Calculated properties

compound, symmetry, system, method, remark, highest zone-center phonon [cm⁻¹]
KGaSe2, I-42d, -, DFT-PBEsol, without LO-TO splitting, 260
TiIrCoAl, F-43m, -, MACE-MPA-0 (machine-learned potential), without LO-TO splitting, 302
Ti3GaC, "Pm-3m, no. 221", -, SevenNet-l3i5 (machine-learned potential), without LO-TO splitting, 595
Sc6Ni2Ru3, Immm, -, SevenNet-l3i5 (machine-learned potential), without LO-TO splitting, 261
Y3AgCd2, "P-3m1, no. 164", -, MACE-MPA-0 (machine-learned potential), without LO-TO splitting, 129
C2H2N2S2, Pbca, -, rVV10, without LO-TO splitting, 3103
Cu4AgAl, "C2/m, no. 12", -, DFT-PBEsol, without LO-TO splitting, 300
InGa3As3Sb, "P3m1, no. 156", -, DFT-r2SCAN, without LO-TO splitting, 256
Al4P3Bi, I-42m, -, DFT-PBEsol, without LO-TO splitting, 425
MgPd2Ag, F-43m, -, MACE-MPA-0 (machine-learned potential), without LO-TO splitting, 221
V6CrMn, "Cmmm, no. 65", -, PET-OMat-S (machine-learned potential), without LO-TO splitting, 304
SrZn2Te3, "P-3m1, no. 164", -, DFT-PBEsol, without LO-TO splitting, 152
WSe3, P4/mbm, -, PET-OMAD-S (machine-learned potential), without LO-TO splitting, 346
TiRu5CoAl5, "I-4m2, no. 119", -, PET-OMat-S (machine-learned potential), without LO-TO splitting, 344
Mn2CoPt2Fe3, Amm2, -, PET-OMat-S (machine-learned potential), without LO-TO splitting, 268
C11H15CuCl2N2O2, "P1, no. 1", at 4 GPa, r2SCAN+D3(BJ), without LO-TO splitting, 3488